Computed values

At the harmonic transition-state theory on optB88-vdW//rev-vdW-DF2 level, CCH$_2$CH$_2$CCCHCHC* → CCH$_2$CH$_2$C* + CCHCHC* on Ru(0001) (remark: the same calculation in rev-vdW-DF2 missed its lab check on barriers) shows a log10 of the forward rate constant in s⁻¹ (200 °C) of 5.8, a log10 of the forward rate constant in s⁻¹ (300 °C) of 7.1, a log10 of the forward rate constant in s⁻¹ (400 °C) of 8.1 and a log10 of the backward rate constant in s⁻¹ (300 °C, per site at unit coverages) of 2.8. At the HSE06 on r2SCAN geometries level, a Zn atom (bonded to 4 O; 3.26 Å from the defect) at interstitial H (charge -1; as H on metal; nearest metals Ga at 1.7 Å, Ga at 1.7 Å, Ga at 2.8 Å, Ga at 3.1 Å and Zn at 3.3 Å) in amorphous In-Ga-Zn oxide (In:Ga:Zn = 2:1:1) (remark: such values missed their lab check; a learned potential made the glass; usually not the lowest form at this charge) shows a quadrupole coupling C_Q of ⁶⁷Zn of -29.5 MHz. At the ωB97M-V//ωB97X-D3(BJ) level, the gas-phase dissociation HfCp(NH2)3⁻ → HfCp(NH2)2 + NH2⁻ (remark: not checked against measurements; the ion is at best metastable) shows a dissociation energy at 0 K of 2.92 eV. According to optB88-vdW//rev-vdW-DF2, CHOH(ads) → HCO(ads) + H(ads) on the Rh(211) surface (remark: not checked against measurements) has a reaction energy (each species adsorbed separately) of -0.22 eV. At the rev-vdW-DF2 level, the reaction CH3CHCHC* → CH2CHCHC* + H* on Co/Si-terminated CoSi(100) (remark: this method missed its lab check) shows an activation barrier from the adsorbed reactant of 1.01 eV. According to r2SCAN, an O atom (bonded to 3 In and 1 Ga; 2.89 Å from the defect) at interstitial H (charge -1; as a hydroxyl; nearest metals Zn at 2.5 Å, Ga at 2.6 Å, Ga at 2.6 Å, Zn at 2.7 Å and In at 3.0 Å) in amorphous InGaZnO$_4$ (a-InGaZnO$_4$) (remark: such values missed their lab check; a learned potential made the glass; it may ionize in a larger cell; metals trap two of the electrons, and in HSE06 such forms are almost never as stable as charge +1; includes a lasting rearrangement of the glass) has a quadrupole coupling C_Q of ¹⁷O of -2.27 MHz and a field-gradient asymmetry η of 0.57. According to transition-state theory on rev-vdW-DF2//r2SCAN+rVV10, the reaction Ru(dmbd)(CO)3 → Ru(CO)3* + dmbd* (Ru(dmbd)(CO)3 = tricarbonyl(2,3-dimethylbutadiene)ruthenium) at a full inhibitor layer of trimethoxy(propyl)silane (bound by Si(nPr)(OMe)3 → SiC5H13O2* + CH3O*; 1.7 per nm²), less one molecule per cell, on bare TiN(100) surface (cell footprint 1.78 nm², gas pressure set to 10 Pa) (remark: not checked against measurements; an unconfirmed saddle; its electronic state is in doubt; with estimated vibrations) has a log10 of the reverse rate constant in s⁻¹ (250 °C) of -3.6. At the RPBE//rev-vdW-DF2 level, the reaction cyclo[CCHCHCHCH]* → CHCHCHCHC* on Mo(321) (remark: not checked against measurements) shows a reaction energy (each species adsorbed separately) of 0.07 eV. At the dielectric-dependent range-separated hybrid r2SCAN level, Ni on Hf's site in free-standing monolayer 1T-HfS2 (remark: the defect holds the carrier little better than the perfect sheet does; a charge is only barely stable; such values missed their lab check) shows a transition level above valence band (+2/+1) of 0.19 eV, a transition level below conduction band (+2/+1) of 2.87 eV and a transition level relative to the vacuum level (+2/+1) of -7.31 eV. According to rev-vdW-DF2//r2SCAN+rVV10, atomic H adsorbed on GaN(0001), with H on three in four of the top Ga atoms (coverage 0.95 per nm², reacted: H2 (with H from the surface, unbound)) (remark: not checked against measurements; the slab has an unscreened polarization field; other products may be lower) has a reactive adsorption energy from the gas (negative if exothermic) of -1.43 eV. At the optB88-vdW//r2SCAN+rVV10 level, the reaction O-H* + HfI4 → O-HfI3* + HI on β-Si3N4(0001) with 6.0 OH and 6.0 NH per nm² (1.50 nm² cell) (remark: r2SCAN+rVV10 missed its lab check on barriers; a lower path may exist; the slab has a lower form) shows a transition-state energy (relative to the separated reactants) of -0.01 eV. According to optB86b-vdW on r2SCAN geometries, a neutral C-site vacancy (VC) in HfC (Fm$\bar{3}$m, No. 225) (chemical-potential range limited by precipitation of the pure elements or by vacancies forming spontaneously, without other compounds as competing phases) (remark: not checked against measurements) has a formation energy (Hf-rich) of 0.00 eV and a formation energy (C-rich) of 1.42 eV. According to B2GP-PLYP-D3(BJ)//ωB97X-D3(BJ), the gas-phase negative-ion formation process VS + e⁻ → S⁻ + V (remark: not checked against measurements; a ground state's spin is unsure) has a thermochemical threshold energy at 0 K of 2.12 eV. At the r2SCAN level, H_i defect in amorphous In-Zn oxide, cation ratio In:Zn = 2:1 (q = -1, hydroxyl site: O coordinated by Zn (2.05 Å), In (2.13 Å), In (2.26 Å), next O 1.65 Å away from H) (remark: a learned potential made the glass; this method's wavenumbers just missed their lab check) shows a harmonic O-H stretch wavenumber of 3270 cm-1, a O-H bond length of 0.983 Å and a Bader charge of H of 0.61 e. At the HSE06 (partly with r2SCAN force constants) + T-matrix and Boltzmann transport level, a Hf atom occupying a Ga lattice site (HfGa) in corundum-type Ga$_2$O$_3$ (defect charge +1, conc. 1E20 cm-3, w/o free-carrier scattering, directional avg.) (remark: the same calculation in r2SCAN missed its lab check on dopants that give free carriers; the defect's scattering is probably a little low) shows a lattice thermal conductivity at 300 K (free paths limited by boundaries to 20 nm) of 5.20 W/(m K), a lattice thermal conductivity at 300 K (free paths limited by boundaries to 100 nm) of 7.55 W/(m K) and a lattice thermal conductivity at 300 K (free paths limited by boundaries to 1000 nm) of 10.7 W/(m K). At the PBEsol level, monoclinic (P21/c) HfO2 with Ce on 12.5% of the cation sites, with the dopants filling adjacent cation planes in turn, normal to the polar phase's a axis (stress-free, Hf28Ce4O64 cell) shows a shortest edge of the pseudocubic cell of 5.157 Å, a middle edge of the pseudocubic cell of 5.215 Å and a longest edge of the pseudocubic cell of 5.311 Å.